1. Sc2Ni12P7(12-31) surface (P-6): RPBE (remark: on the NiP2 side of (12−31), next to Ni) RPBE energy barrier for H2 dissociation from the molecularly adsorbed state 0.18 eV, RPBE transition-state energy for H2 dissociation 0.10 eV